1. wurtzite ZnO in P63mc, interstitial O: DD-RSH-CAM transition level above valence band (+1/0) 1.67 eV, transition level below conduction band (+1/0) 2.25 eV, transition level above valence band (0/-2) 3.91 eV, transition level below conduction band (0/-2) 0.01 eV
2. monoclinic SiAs in C2/m, Te on As's site, site 4i at 0.04 0 0.32, in the growth that favours it most: r2SCAN+rVV10 with HSE06 band edges formation energy with Fermi level at valence band top (charge +1) 0.05 eV, formation energy with Fermi level at valence band top (charge -1) 2.43 eV
3. HgZn2S3 in Fdd2, no. 43, S_Hg defect: r2SCAN with HSE06 band edges (remark: further charges may be stable) zero phonon line (electron capture at charge +1) 1.38 eV, relaxation energy (electron capture at charge +1) 0.43 eV, mean phonon energy (electron capture at charge +1) 23 meV, lower bound on the Huang Rhys factor (electron capture at charge +1) 18.2, classical barrier to nonradiative capture (electron capture at charge +1) 0.54 eV, emission peak if radiative (electron capture at charge +1) 0.96 eV
4. Mg(NH3)2Cl2 in C2/m, no. 12, Mn_Mg defect: r2SCAN+rVV10 with HSE06 band edges (remark: The perfect crystal gains by a distortion that a defect or a carrier set off in another calculation, so it is probably unstable at 0 K, and these numbers are for the undistorted form) transition level above valence band (+2/+1) 0.17 eV, transition level below conduction band (+2/+1) 6.20 eV, transition level above valence band (+1/0) 1.91 eV, transition level below conduction band (+1/0) 4.46 eV
5. GaAlSb2 in P-4m2, no. 115, (001)-oriented surface, outermost layer half a plane of Ga, subsurface Sb: r2SCAN+rVV10 outer atoms move out from slab middle (Ga) -1.36 Å
6. InS in I4/mmm, no. 139, V_S defect: hybrid DFT (HSE06) transition level above valence band (+2/+1) 0.62 eV, transition level below conduction band (+2/+1) 0.00 eV, transition level above valence band (+1/0) 0.62 eV, transition level below conduction band (+1/0) 0.00 eV
7. Bi2CuSbO6 in P21/c, no. 14, Sb_Bi defect, at the allowed chemical potentials that minimize its formation energy: r2SCAN with HSE06 band edges formation energy with Fermi level at valence band top (charge +1) 0.64 eV, formation energy with Fermi level at valence band top (charge 0) 1.39 eV, formation energy with Fermi level at valence band top (charge -1) 4.03 eV, formation energy with Fermi level at valence band top (charge -2) 5.55 eV
8. Ni0.25Ru0.75Si in P213, no. 198, random solid solution: DFT (r2SCAN) (remark: Its Ni was calculated without spin, though such an ion may have a moment. In our three tests the state with spin was the lower, so these values may be a wrong state's) mean nearest neighbour distances (Ru–Ru) 2.87 Å, mean nearest neighbour distances (Ru–Ni) 2.83 Å, mean nearest neighbour distances (Ru–Si) 2.50 Å, mean nearest neighbour distances (Ni–Ni) 2.78 Å, mean nearest neighbour distances (Ni–Si) 2.47 Å
9. Ti3Cu4 in I4/mmm, no. 139, (110)-oriented surface, outermost layer Ti3Cu4, subsurface Ti3Cu4: DFT (r2SCAN) outer atoms move out from slab middle (Cu) -0.05 Å
10. HfOS in P213, no. 198, H_i defect, at the allowed chemical potentials that minimize its formation energy: r2SCAN with HSE06 band edges formation energy with Fermi level in mid gap 1.74 eV
11. RbZn2(HPO4)(PO4) in P-1, Li on Zn's site, site 2i at 0.31 0.39 0.89: hybrid DFT (HSE06) (remark: further charges may be stable) transition level above valence band (0/-1) 0.98 eV, transition level below conduction band (0/-1) 4.98 eV
12. double perovskite Ba2YBiO6, (110)-oriented surface, outermost layer half a plane of O, subsurface half a plane of O and Ba2YBiO2: DFT (r2SCAN) filled surface states above valence top 0.49 eV, empty surface states below conduction bottom 0.75 eV, tensile surface stress averaged over directions 0.6 N/m
13. Ag2GeS3 in Cmc21, no. 36, Ge_S defect, 4a position (0, 0.36, 0.83), optimal growth conditions for forming this defect: r2SCAN with HSE06 band edges formation energy with Fermi level at valence band top (charge +2) 1.59 eV, formation energy with Fermi level at valence band top (charge +1) 1.22 eV, formation energy with Fermi level at valence band top (charge 0) 1.14 eV, formation energy with Fermi level at valence band top (charge -1) 2.33 eV, formation energy with Fermi level at valence band top (charge -2) 4.15 eV
14. In2TeSe2 in I41md, Se on Te's site, in the growth that favours it most: r2SCAN+rVV10 with HSE06 band edges formation energy with Fermi level in mid gap 0.22 eV
15. wurtzite-derived Mg2SbN3 in Cmc21, Sb on Mg's site: r2SCAN with HSE06 band edges (remark: further charges may be stable) emission width at 300 K (hole capture at charge +2) 0.48 eV
16. MoSi2O6 in C2/c, no. 15: r2SCAN+U energy of formation -2.68 eV per atom
17. Cd3BeTe4 in I-42m, no. 121, (110)-oriented surface, outermost layer CdBeTe2, subsurface Te and, on the other side, outermost layer Te, subsurface 2 Cd: r2SCAN+rVV10 mean surface energy 0.41 J/m², mean tensile surface stress averaged over directions 0.3 N/m
18. Ag2GeTe2S in Cmc21, no. 36, Sr_Ag defect: hybrid DFT (HSE06) transition level above valence band (+1/0) 0.53 eV, transition level below conduction band (+1/0) 0.15 eV, transition level above valence band (0/-1) 0.53 eV, transition level below conduction band (0/-1) 0.15 eV
19. BaLaAgS3 in Cmcm, no. 63, (011)-oriented surface, outermost layer Ag, subsurface S, from the bulk band edges: hybrid DFT (HSE06) ionization potential 6.09 eV
20. baddeleyite-type HfO2, Ba_Hf–Li_i complex: hybrid DFT (HSE06) (remark: the host may rearrange around Ba_Hf(0)) binding energy (positive if they attract) (between neutral defects) 4.35 eV
21. MgTa1.786Bi0.214O6 in P42/mnm, random alloy: hybrid DFT (HSE06) calculated band gap with spin-orbit coupling 3.15 eV
22. CeRu2B2 in Fddd, (010) surface, ending in B over CeRu2: DFT (r2SCAN) work function 3.89 eV
23. Ca4Ta2O9 in P21/c, (10-2) surface, ending in CaO over 2 O, from the bulk band edges: DFT (r2SCAN) ionization potential 5.65 eV
24. Ruddlesden–Popper Ba3Zr2O7, K_Ba defect, on the 4e position, fractional coordinates 0, 0, 0.19: r2SCAN with HSE06 band edges transition level above valence band (0/-1) 0.80 eV, transition level below conduction band (0/-1) 3.89 eV
25. Ca4Ti4O11 in P1, no. 1, (100)-oriented surface, outermost layer 2 O, subsurface O: DFT (r2SCAN) work function 3.14 eV
26. RbMgCl3 in P63/mmc, no. 194, (10-10)-oriented surface, outermost layer half a plane of Rb2Cl2, subsurface 2 Cl, from the bulk band edges: hybrid DFT (HSE06) ionization potential 7.41 eV
27. Ti2O(PO4)2 in P-1, no. 2, N_O defect, Wyckoff 2i, x = 0.1, y = 0.24, z = 0.21, growth conditions giving the defect its lowest formation energy: r2SCAN with HSE06 band edges formation energy with Fermi level in mid gap 2.35 eV
28. Cu6GeWS8 in P63mc, no. 186, (10-11)-oriented surface, outermost layer 2 S, subsurface Cu, from the bulk band edges: hybrid DFT (HSE06) electron affinity 4.53 eV
29. Na14Cd2O9 in P-3, interstitial Cd: r2SCAN with HSE06 band edges (remark: further charges may be stable) unpaired electrons (charge +2) 0.00, unpaired electrons (charge +1) 1, unpaired electrons (charge 0) 0.00
30. CaAlO(BO3) in Ccc2, no. 37, H_i defect, at the allowed chemical potentials that minimize its formation energy: r2SCAN with HSE06 band edges formation energy with Fermi level in mid gap 1.32 eV
31. AuSn2 in Pbca, no. 61, silicon dissolved at low concentration: DFT (r2SCAN) (remark: it replaces Sn) heat of solution at saturation 0.61 eV, change of volume -10.2 Å³ per solute atom
32. Sr2MgH6 in P-3m1, (01-11) surface, ending in 2 H over H, from the bulk band edges: hybrid DFT (HSE06) electron affinity 1.64 eV